Computed values

| crystal | space group | system | theory | remark | result |
|---|---|---|---|---|---|
| wurtzite GaN | No. 186 | fluorine–hydrogen complex (F_N–Hᵢ), in its lowest form at each charge | r²SCAN | the pair may not be bound; not checked against measurements | relaxation volume in charge state +3 with the Fermi level at the valence band maximum 13.5 Å³; charge-state +3 relaxation volume, Fermi level pinned to the conduction band edge 30.6 Å³; linear strain dependence of the formation energy under in-plane biaxial tension on (001), defect charge +3, Fermi level pinned at the valence band edge -334 meV/%; rate of change of the formation energy with uniaxial-stress tensile strain along [100], q = +3, Fermi energy at the valence band edge, lowest value over orientations -132 meV/%; strain coefficient of the formation energy (tension positive) for uniaxial loading along [100] with free lateral relaxation, most positive over orientations, charge +3, Fermi level at E_V -98 meV/% |
| WSi₂ | No. 139 | C11b structure, in uniaxial strain normal to (100), lateral lattice held | RPBE | - | true stress at 1.2% tensile strain 4.77 GPa; true stress at 3% tensile strain 11.2 GPa; true stress at 6% tensile strain 20.4 GPa; true stress at 9% tensile strain 27.7 GPa; true stress at 12% tensile strain 33.6 GPa; true stress at 15% tensile strain 37.7 GPa |
| dissociation of adsorbed CH₃NC into adsorbed CH₂NC and H on Ru(0001) | - | - | r2SCAN+rVV10//rev-vdW-DF2 | not checked against measurements | Δ_rE for separately adsorbed species -0.03 eV |
| decomposition of adsorbed MoO₂(NH)Br₂ to adsorbed MoO₂Br₂ and NH over the Mo/N-terminated (001) surface of β-Mo₂N | - | - | rev-vdW-DF2 | this method missed its lab check | forward activation barrier from the adsorbed reactant 1.30 eV |
| gaseous ZrCl(NH2) | - | name: amidochlorozirconium | ωB97X-D3(BJ) | a ground state's spin is unsure | Zr–Cl separation 2.371 Å; Zr–N separation 2.025 Å; Cl-Zr-N bond angle 133 deg |
| ionizing collision of an electron with a free CBr₃I molecule producing CBr₂I + Br⁺ + 2e | - | - | PBE0-D3(BJ)//ωB97X-D3(BJ) | - | thermochemical onset at 0 K 13.89 eV |
| amorphous TiO₂ with 4.1×10¹⁴ OH/cm² | - | HfCl4 adsorbed on a full inhibitor layer of aniline (bound by aniline + OH* → C6H6N* + H2O; 2.7 per nm²), 1.46 nm² cell, gas at 10 Pa | transition-state theory on r2SCAN+rVV10 | not checked against measurements; one patch of a glass that a learned potential made; with estimated vibrations | log10(equilibrium coverage) of the molecularly adsorbed species at 250 °C, as a fraction of sites and with reactions neglected 0.0 |
| HCO adsorbed on Rh(111) with an Cl precoverage of 6.0 nm⁻² | - | 1.01 nm² cell | rev-vdW-DF2 | - | net adsorbate charge (Bader partitioning of the electron density) -0.32 e; adsorption-induced work function shift Δφ 0.04 eV; highest adsorbate normal-mode frequency (harmonic approximation) 2893 cm^-1 |
| monoclinic HfO₂ | No. 14 | nitrogen–nitrogen complex (NO–NO), charge +2, spin 1, on the O site with 3 Hf at a mean 2.08 Å and the O site with 3 Hf at a mean 2.08 Å, about C1 symmetry, nucleus: Hf with 6 O at 2.06 to 2.22 Å and 1 N at 2.26 Å, 2.26 Å from the atom with the most spin | r2SCAN on HSE06 geometries | - | Voronoi spin population of the atom 0.033 electrons |
| amorphous In-Ga oxide (In:Ga = 1:5) | - | O atom (bonded to 3 Ga at 1.87 to 1.98 Å), defect-free, quenched sample 2 | r²SCAN | such values missed their lab check; a learned potential made the glass | ¹⁷O NMR quadrupolar coupling parameter C_Q 4.70 MHz; electric field gradient asymmetry parameter 0.20 |
| amorphous SiO₂ with 4.1×10¹⁴ OH/cm² | - | bis(tert-butylimido)bis(dimethylamido)molybdenum adsorbed on a full inhibitor layer of trimethoxy(propyl)silane (bound by Si(nPr)(OMe)3 + H* → SiC5H13O2* + CH4O; 2.8 per nm²), less one molecule per cell,, 1.45 nm² cell | ωB97M-V//r2SCAN+rVV10 | not checked against measurements; one patch of a glass that a learned potential made; the slab has a lower form | adsorption energy of the intact molecule, negative when bound -1.09 eV |
| gaseous NbCl5(OH2)⁺ | - | doublet, cation of: aquapentachloroniobium | ωB97X-D3(BJ) | - | center-to-ligand d_min(Nb–Cl) 2.196 Å; largest Nb–Cl separation between centre and ligand 2.450 Å; Nb–O separation 2.288 Å; narrowest Cl–Nb–Cl angle 63 deg; largest ∠Cl–Nb–Cl 154 deg; minimum Cl-Nb-O angle 78 deg |